At the SevenNet-0 (machine-learned potential) level, Sr₂HfZrO₆ in Amm2, #38 shows a V/N of 14.5 Å3/atom.